Relaxed structures from a DFT study of an ordered monolayer of the alkyne C6H10 (R-C≡CH → RCC* + ½ H2, R = butyl) on bare Ir(111)

They can include metastable forms, forms that only their symmetry keeps from distorting, and reference structures, such as a clean host or a free molecule. Many lattices were held, and may come from another functional. Learned potentials proposed many of the starting structures, and made any amorphous part.

A slab (6 C, 9 H and 12 Ir atoms), relaxed in rev-vdW-DF2 with the first 6 atoms held:
27
Lattice="-4.0664 -2.3477 0 0 -4.6954 0 0 0 36" pbc="T T F"
Ir -2.711 -3.13 1
Ir 0 -3.13 1
Ir -1.355 -0.783 1
Ir -1.355 -3.913 3.213
Ir -2.711 -1.565 3.213
Ir 0 -1.565 3.213
Ir -1.353 -2.358 5.384
Ir -2.703 -4.708 5.455
Ir -0.004 -0.008 5.456
Ir -4.048 -5.485 7.674
Ir -1.355 -5.437 7.722
Ir -2.725 -3.137 7.676
C -1.349 -2.474 9.048
C -1.35 -1.273 9.67
C -1.355 -5.3 10.977
H -2.237 -4.626 11.009
H -0.484 -4.611 11.007
H -2.228 -2.218 12.13
H -0.458 -2.208 12.125
C -1.347 -1.549 12.183
H -2.23 -4.818 13.543
H -0.467 -4.814 13.541
C -1.347 -0.788 13.508
H -2.235 -2.356 14.741
H -0.457 -2.36 14.734
C -1.344 -1.705 14.731
H -1.339 -1.128 15.669

A slab (6 C, 9 H and 12 Ir atoms), relaxed in rev-vdW-DF2 with the first 6 atoms held:
27
Lattice="-4.0664 -2.3477 0 0 -4.6954 0 0 0 36" pbc="T T F"
Ir -2.711 -3.13 1
Ir 0 -3.13 1
Ir -1.355 -0.783 1
Ir -1.355 -3.913 3.213
Ir -2.711 -1.565 3.213
Ir 0 -1.565 3.213
Ir -1.36 -2.345 5.387
Ir -2.721 -4.696 5.458
Ir -0.005 -4.685 5.453
Ir -4.024 -5.499 7.728
Ir -1.349 -5.46 7.677
Ir -2.718 -3.139 7.675
C -1.461 -2.298 9.05
C -0.393 -2.845 9.674
C -3.83 -5.422 10.981
H -2.827 -4.947 10.956
H -3.617 -6.507 11.075
H -0.767 -1.486 12.062
H -1.568 -3.059 12.181
C -0.575 -2.57 12.18
C -3.929 -5.178 13.507
H -2.945 -4.673 13.492
H -3.709 -6.259 13.597
C -0.663 -2.36 14.721
H -0.873 -1.279 14.661
H -1.633 -2.882 14.784
H -0.122 -2.546 15.661

A slab (6 C, 9 H and 12 Ir atoms), relaxed in rev-vdW-DF2 with the first 6 atoms held:
27
Lattice="-4.0664 -2.3477 0 0 -4.6954 0 0 0 36" pbc="T T F"
Ir -2.711 -3.13 1
Ir 0 -3.13 1
Ir -1.355 -0.783 1
Ir -1.355 -3.913 3.213
Ir -2.711 -1.565 3.213
Ir 0 -1.565 3.213
Ir -2.7 -4.699 5.385
Ir -1.339 -2.352 5.447
Ir -4.059 -2.344 5.462
Ir -0.029 -3.162 7.743
Ir -2.707 -3.133 7.672
Ir -1.328 -0.804 7.669
C -2.595 -4.605 9.049
C -3.484 -5.427 9.661
C -3.719 -6.109 10.946
H -0.605 -4.318 10.9
H -2.923 -2.184 11.049
H -2.77 -4.552 12.124
H -0.471 -2.113 12.096
C -3.689 -5.168 12.161
C -3.743 -5.938 13.481
H -0.572 -4.241 13.489
H -2.875 -1.927 13.531
C -3.754 -5.028 14.708
H -2.86 -4.382 14.731
H -0.571 -2.019 14.705
H -3.773 -5.609 15.643

A slab (12 C, 18 H and 28 Ir atoms), relaxed in rev-vdW-DF2 with the first 14 atoms held:
58
Lattice="-9.4882 -2.3477 0 0 -4.6954 0 0 0 36" pbc="T T F"
Ir -6.777 -5.478 1
Ir -4.066 -5.478 1
Ir -8.133 -3.13 1
Ir -5.422 -3.13 1
Ir -2.711 -3.13 1
Ir 0 -3.13 1
Ir -1.355 -0.783 1
Ir -8.133 -6.261 3.213
Ir -6.777 -3.913 3.213
Ir -4.066 -3.913 3.213
Ir -1.355 -3.913 3.213
Ir -5.422 -1.565 3.213
Ir -2.711 -1.565 3.213
Ir 0 -1.565 3.213
Ir -8.138 -4.692 5.44
Ir -5.426 -4.695 5.437
Ir -2.703 -4.704 5.419
Ir -4.069 -2.36 5.448
Ir -1.354 -2.353 5.394
Ir -6.784 -2.343 5.393
Ir -0.007 -4.692 5.45
Ir -4.05 -5.471 7.598
Ir -9.476 -5.481 7.665
Ir -6.779 -5.473 7.686
Ir -2.742 -3.165 7.695
Ir -8.132 -3.13 7.669
Ir -1.352 -0.761 7.739
Ir -5.356 -3.17 7.753
C -1.416 -2.513 9.045
C -6.877 -2.255 9.057
C -1.063 -1.348 9.644
C -5.914 -2.998 9.667
H -9.441 -6.941 10.68
H -4.849 -4.451 10.731
C -5.442 -3.546 10.947
C -0.578 -0.779 10.911
H -3.776 -2.163 11.085
H -8.486 -4.572 11.176
H -1.459 -0.386 11.464
H -6.31 -3.847 11.564
C -4.571 -2.554 11.748
C -9.295 -4.126 11.785
H -0.476 -2.61 12.073
H -5.189 -1.693 12.06
H -3.316 -4.069 12.626
H -8.018 -2.66 12.721
C -8.716 -3.46 13.033
C -3.954 -3.234 12.971
H -2.324 -1.815 13.267
H -7.191 -4.973 13.434
H -4.757 -3.694 13.577
H -0.039 -0.604 13.588
C -3.136 -2.285 13.844
C -8.004 -4.443 13.961
H -8.703 -5.208 14.337
H -3.766 -1.477 14.252
H -2.679 -2.815 14.695
H -7.563 -3.932 14.831

A slab (12 C, 18 H and 28 Ir atoms), relaxed in rev-vdW-DF2 with the first 14 atoms held:
58
Lattice="-9.4882 -2.3477 0 0 -4.6954 0 0 0 36" pbc="T T F"
Ir -6.777 -5.478 1
Ir -4.066 -5.478 1
Ir -8.133 -3.13 1
Ir -5.422 -3.13 1
Ir -2.711 -3.13 1
Ir 0 -3.13 1
Ir -1.355 -0.783 1
Ir -8.133 -6.261 3.213
Ir -6.777 -3.913 3.213
Ir -4.066 -3.913 3.213
Ir -1.355 -3.913 3.213
Ir -5.422 -1.565 3.213
Ir -2.711 -1.565 3.213
Ir 0 -1.565 3.213
Ir -8.13 -4.696 5.426
Ir -5.415 -4.702 5.402
Ir -2.693 -4.708 5.419
Ir -1.346 -2.357 5.396
Ir -6.778 -2.341 5.434
Ir -4.06 -2.366 5.451
Ir 0.001 -0.004 5.452
Ir -4.022 -5.51 7.59
Ir -9.451 -5.511 7.67
Ir -6.707 -5.49 7.706
Ir -5.329 -3.161 7.746
Ir -2.722 -3.16 7.69
Ir -8.134 -3.066 7.674
Ir -1.33 -0.768 7.736
C -6.981 -3.744 9.071
C -1.394 -2.531 9.051
C -5.91 -4.481 9.435
C -1.041 -1.368 9.646
H -4.439 -5.679 10.393
H -9.37 -6.95 10.599
C -5.226 -4.955 10.669
H -3.884 -3.286 10.885
C -0.511 -0.77 10.881
H -8.425 -4.565 11.174
H -5.975 -5.521 11.262
H -1.369 -0.341 11.442
C -4.615 -3.831 11.513
C -9.212 -4.078 11.781
H -5.4 -3.104 11.794
H -0.386 -2.536 12.147
H -3.212 -5.165 12.461
H -7.902 -2.556 12.56
C -3.93 -4.381 12.764
C -8.58 -3.335 12.958
H -2.475 -2.77 12.954
H -4.676 -4.892 13.401
H -7.028 -4.81 13.368
H -9.369 -2.796 13.517
C -3.21 -3.307 13.577
C -7.815 -4.255 13.906
H -3.922 -2.559 13.964
H -8.486 -4.998 14.367
H -2.675 -3.74 14.438
H -7.331 -3.69 14.718

A slab (12 C, 18 H and 28 Ir atoms), relaxed in rev-vdW-DF2 with the first 14 atoms held:
58
Lattice="-5.4218 -4.6954 0 1.3555 -7.0432 0 0 0 36" pbc="T T F"
Ir -4.066 -10.174 1
Ir -2.711 -7.826 1
Ir 0 -7.826 1
Ir -4.066 -5.478 1
Ir -1.355 -5.478 1
Ir -2.711 -3.13 1
Ir 0 -3.13 1
Ir -4.066 -8.608 3.213
Ir -1.355 -8.608 3.213
Ir -2.711 -6.261 3.213
Ir 0 -6.261 3.213
Ir -4.066 -3.913 3.213
Ir -1.355 -3.913 3.213
Ir 0 -1.565 3.213
Ir -2.702 -9.393 5.433
Ir -4.067 -7.043 5.419
Ir -1.372 -7.041 5.449
Ir -5.411 -4.693 5.431
Ir -2.708 -4.699 5.395
Ir 0 -4.699 5.416
Ir -1.36 -2.35 5.427
Ir 0.042 -7.814 7.614
Ir -4.108 -10.209 7.682
Ir -4.093 -5.45 7.678
Ir -1.339 -5.51 7.688
Ir -2.645 -3.08 7.719
Ir 0.023 -3.087 7.664
Ir -2.621 -7.815 7.784
C -4.171 -8.733 9.034
C -2.776 -4.822 9.042
C -2.377 -3.677 9.639
C -3.253 -7.979 9.682
H -0.78 -2.925 10.759
C -1.867 -3.098 10.893
C -2.989 -7.387 11.001
H -3.512 -6.405 11.003
H -2.291 -2.082 11
H -1.916 -7.133 11.084
H -4.53 -8.474 12.07
H -1.561 -4.883 12.077
C -2.13 -3.938 12.148
H -2.934 -9.206 12.187
C -3.459 -8.235 12.191
H -3.199 -4.222 12.183
C -1.754 -3.195 13.43
H -0.691 -2.899 13.383
C -3.221 -7.513 13.518
H -3.813 -6.578 13.53
H -2.322 -2.249 13.482
H -2.163 -7.194 13.57
H -4.609 -8.689 14.728
C -3.559 -8.358 14.745
H -1.423 -4.955 14.679
C -2.008 -4.021 14.69
H -2.931 -9.261 14.792
H -3.071 -4.304 14.77
H -1.739 -3.466 15.602
H -3.402 -7.793 15.677

A slab (6 C, 9 H and 16 Ir atoms), relaxed in rev-vdW-DF2 with the first 8 atoms held:
31
Lattice="2.7109 4.6954 0 -2.7109 4.6954 0 0 0 36" pbc="T T F"
Ir 0 1.565 1
Ir -1.355 3.913 1
Ir 1.355 3.913 1
Ir 0 6.261 1
Ir 0 3.13 3.213
Ir -1.355 5.478 3.213
Ir 1.356 5.478 3.213
Ir 0 7.826 3.213
Ir -0.002 4.686 5.406
Ir -1.358 7.033 5.426
Ir 1.351 7.03 5.428
Ir 0 9.367 5.442
Ir -0.009 1.522 7.588
Ir -1.362 3.877 7.743
Ir 1.358 3.876 7.731
Ir -0.003 6.302 7.7
C -0.053 5.002 9.104
C 0.06 3.694 9.449
H 0.449 1.854 10.437
H 0.691 7.088 10.629
C 0.081 2.866 10.687
C -1.287 2.754 11.373
H 0.826 3.314 11.375
H -1.629 3.757 11.693
H 1.921 5.54 12.24
H -0.573 5.753 12.4
C 1.466 6.496 12.567
C 0.081 6.222 13.153
H -0.576 2.206 13.349
H -0.406 7.156 13.482
H 0.134 5.549 14.024

A slab (6 C, 9 H and 16 Ir atoms), relaxed in rev-vdW-DF2 with the first 8 atoms held:
31
Lattice="-5.4218 0 0 0 -4.6954 0 0 0 36" pbc="T T F"
Ir -2.711 -3.13 1
Ir 0 -3.13 1
Ir -4.066 -0.783 1
Ir -1.355 -0.783 1
Ir -4.066 -3.913 3.213
Ir -1.355 -3.913 3.213
Ir -2.711 -1.565 3.213
Ir 0 -1.565 3.213
Ir -2.718 -4.686 5.399
Ir -0.007 -4.694 5.431
Ir -4.079 -2.338 5.421
Ir -1.369 -2.341 5.428
Ir -0.028 -3.087 7.583
Ir -2.742 -3.129 7.71
Ir -4.101 -0.773 7.716
Ir -1.323 -0.817 7.687
C -2.451 -0.138 9.087
C -3.615 -4.204 9.407
H -5.198 -3.171 10.399
C -4.294 -3.753 10.655
H -3.001 -2.044 10.948
H -4.641 -4.649 11.205
C -3.352 -2.916 11.532
H -2.448 -3.514 11.759
H -4.904 -1.847 12.591
C -4.009 -2.452 12.831
H -2.676 -0.757 13.17
H -4.378 -3.331 13.392
C -3.052 -1.644 13.708
H -2.176 -2.25 13.995
H -3.54 -1.298 14.632

A slab (6 C, 9 H and 16 Ir atoms), relaxed in rev-vdW-DF2 with the first 8 atoms held:
31
Lattice="-5.4218 0 0 0 -4.6954 0 0 0 36" pbc="T T F"
Ir -2.711 -3.13 1
Ir 0 -3.13 1
Ir -4.066 -0.783 1
Ir -1.355 -0.783 1
Ir -4.066 -3.913 3.213
Ir -1.355 -3.913 3.213
Ir -2.711 -1.565 3.213
Ir 0 -1.565 3.213
Ir -4.067 -2.355 5.403
Ir -1.356 -2.353 5.431
Ir -5.412 -0.004 5.422
Ir -2.721 -0.004 5.422
Ir -1.357 -0.762 7.598
Ir -2.667 -3.162 7.685
Ir -0.038 -3.16 7.683
Ir -4.069 -0.77 7.726
C -4.055 -2.514 9.02
C -4.077 -1.312 9.658
H -0.535 -4.273 10.558
H -3.48 -4.458 10.934
C -4.126 -0.659 10.972
H -0.787 -1.103 11.425
C -0.132 -0.215 11.367
H -3.722 -1.341 11.745
H -1.964 -3.037 12.311
H -4.874 -3.281 12.605
C -0.131 -4.15 12.693
C -1.525 -3.671 13.099
H -2.207 -4.522 13.26
H -5.13 -0.094 13.491
H -1.496 -3.084 14.031
